First-principles data

Crystal; Method; Remark; Result
Σ79 (11 1 6)[11-2] symmetric tilt grain boundary in bcc Ta; DFT-PBEsol; the same calculation in r2SCAN missed its lab check; grain boundary energy per unit area 1.616 J/m²
Σ53 (720)[001] symmetric tilt grain boundary in fcc Al; RPBE; the same calculation in r2SCAN missed its lab check; grain boundary energy per unit area 0.499 J/m²
the asymmetric 46.8° grain boundary (1 -12 8)/(14 -3 2) (Σ19) in CsCl-type NiAl; RPBE; not checked against measurements; grain boundary energy per unit area 1.15 J/m²
bcc Mo grain boundary (Σ13, symmetric tilt, plane (510), rotation axis [001]); RPBE; the same calculation in r2SCAN missed its lab check; grain boundary energy per unit area 1.745 J/m²
asymmetric 48.9° grain boundary (1 -4 0)/(-10 -2 7) (Σ51) in CsCl-type IrAl; RPBE; not checked against measurements; grain boundary energy per unit area 1.42 J/m²
the Σ43 (761)[-111] symmetric tilt grain boundary in fcc Ir; RPBE; "the same calculation in r2SCAN missed its lab check; may depend on the cell's size"; grain boundary energy per unit area 1.544 J/m²
asymmetric 52.2° grain boundary (3 -4 0)/(2 -11 10) (Σ75) in bcc W; RPBE; not checked against measurements; grain boundary energy per unit area 2.36 J/m²
asymmetric 21.8° grain boundary (1 -5 3)/(1 -17 5) (Σ21) in L12 Al3Sc; DFT-PBEsol; not checked against measurements; grain boundary energy per unit area 1.07 J/m²
asymmetric 40.5° grain boundary (5 -14 3)/(-5 -13 6) (Σ23) in fcc Cu; DFT-r2SCAN; not checked against measurements; grain boundary energy per unit area 1.05 J/m²
Σ17 (223)[1-10] symmetric tilt grain boundary in CsCl-type RhAl; DFT-r2SCAN; not checked against measurements; "grain boundary energy per unit area 1.619 J/m²; interfacial excess volume per unit area 0.38 angstrom"
Σ9 (221)[1-10] symmetric tilt grain boundary in fluorite CoSi2; DFT-r2SCAN; not checked against measurements; "grain boundary energy per unit area 0.974 J/m²; interfacial excess volume per unit area 0.09 angstrom"
[001] symmetric tilt boundary Σ17(530) in Rh (fcc); DFT-PBEsol; the same calculation in r2SCAN missed its lab check; grain boundary energy per unit area 1.754 J/m²
boundary of a (20-23) twin in WC (structure type WC); RPBE; not checked against measurements; grain boundary energy per unit area 3.065 J/m²
C11b MoSi2 grain boundary (asymmetric, 47°, planes (-3 7 -6)/(-3 1 -6)); DFT-PBEsol; "not checked against measurements; a lower structure may exist"; grain boundary energy per unit area 2.24 J/m²
(1 1 -2 10)[1-100] symmetric tilt GB in hcp Ru; DFT-r2SCAN; this method missed its lab check; "grain boundary energy per unit area 2.093 J/m²; interfacial excess volume per unit area 0.27 angstrom"
Σ5 (110)/(7-10)[001] asymmetric tilt grain boundary in rock-salt TiN; DFT-PBEsol; "not checked against measurements; may depend on the cell's size"; grain boundary energy per unit area 2.153 J/m²
the (-301) twin boundary in monoclinic HfO2; DFT-r2SCAN; "not checked against measurements; a lower structure may exist"; "grain boundary energy per unit area 1.717 J/m²; grain boundary excess volume per unit area 0.56 angstrom"
the Σ15 (5-12)[11-2] symmetric tilt grain boundary in rock-salt MgO; DFT-r2SCAN; not checked against measurements; "grain boundary energy per unit area 2.342 J/m²; grain boundary excess volume per unit area 1.20 angstrom"
twin boundary on the (43-73) plane of WC-type TaN; DFT-r2SCAN; not checked against measurements; "grain boundary energy per unit area 2.748 J/m²; interfacial excess volume per unit area 0.41 angstrom"